Q: What does PBEsol on HSE06 geometries give for interstitial rhodium in α-GaN (charge +1, spin 1, about C3v symmetry, nucleus: Ga with 4 N at 1.94 to 1.96 Å, 3.95 Å from the atom with the most spin, mean of 3 alike) (remark: the isotropic part lacks core polarization)?
A: The A_iso(⁶⁹Ga) is 30.7 MHz and the axial hyperfine coupling constant b of ⁶⁹Ga (with A∥ = a + 2b) is 2.72 MHz.

Task: estimate the PBEsol on HSE06 geometries result for fluorine incorporated on the oxygen sublattice complexed with lithium incorporated on the gallium sublattice in β-Ga2O3 (charge +1, spin 1, on the Ga site with 4 O at a mean 1.84 Å and the O site with 3 Ga at a mean 1.91 Å, about Cs symmetry, nucleus: Ga with 4 O at 1.83 to 1.86 Å, 3.27 Å from the atom with the most spin) (remark: the isotropic part lacks core polarization).
Answer: A_iso(⁶⁹Ga) -24.6 MHz and axial hyperfine coupling constant b of ⁶⁹Ga (with A∥ = a + 2b) 0.64 MHz